Computed values

Crystal	Space group	Theory	Result
KO2Cl	Cmcm	r2SCAN	G_H 9.92 GPa; Young's modulus E in the Hill approximation 26.17 GPa; VRH Poisson's ratio 0.320; polycrystalline longitudinal elastic wave velocity v_l 3.874 km/s; S-wave velocity of the polycrystalline material 1.994 km/s
C3H3N7S3	P-1	HSE06+D3(BJ)	computed min. direct gap 1.735 eV
Nb2Ir5Al	Pmmm	r2SCAN	crystallographic density D_x 16.26 g cm⁻³; average nearest-neighbour interatomic distance 2.723 Å; lattice parameter along the a axis 3.779 Å; cell length b 3.966 Å; c 8.001 Å; ⟨d⟩ from the Ir site to its 12 NNs 2.765 Å
La4AsSe7	P-4m2	HSE06	computed band gap 0.00 eV